First-principles data

Formula  Space group  System  Functional  Remark  Result
rutile GeO2  P42/mnm  Ag on Ge's site, in its lowest form at each charge  r²SCAN  the supercell may bias an open shell's anisotropy; not checked against measurements  lowest principal elastic dipole moment at charge 0 (positive sign: defect expands the lattice) 8.7 eV; P2 (q = 0), elastic dipole tensor eigenvalue with P1 ≤ P2 ≤ P3 (positive for expansion) 13.7 eV; P1 in the 0 charge state (elastic dipole principal values ordered P1 ≥ P2 ≥ P3, positive for dilatation of the crystal) 16.3 eV
H interstitial in 2:1:1 (In:Ga:Zn) amorphous In-Ga-Zn oxide  -  structure 7, 171 atoms per cell  DD-PBE0 + transition-state theory with r²SCAN prefactors  a learned potential made the glass; the activation energy is too high, to judge by measurements  log10 of the defect diffusion coefficient in cm²/s for charge state +1 at 100 °C -16.8; log10 of the defect diffusion coefficient in cm²/s for charge state +1 at 200 °C -13.4; log10 of the defect diffusion coefficient in cm²/s for charge state +1 at 300 °C -11.2; log10 of the defect diffusion coefficient in cm²/s for charge state +1 at 400 °C -9.7
amorphous Al2O3 surface with F at an areal density of 7.2 atoms/nm²  -  Si atom (bonded to 3 H and N; one of 3 alike) of intact adsorbed trisilylamine, θ = 0.90 nm⁻²  HSE06 ΔSCF on r²SCAN+rVV10 geometries  its lab check passed, but had no case like this; one small patch, and a learned potential made the glass; the surface is metastable, as it has a lower form  BE(Si 2p3/2) relative to E_vac of the surface prior to adsorption (single-line experimental calibration) 107.96 eV
Al(CH3)3I* → Al(CH3)3* + I* on Al/Sc-terminated Al3Sc(111)  -  -  optB88-vdW//rev-vdW-DF2  this method puts whole depositions too far uphill; an adsorbate has partly split  ΔE of reaction with adsorbates at infinite separation -0.33 eV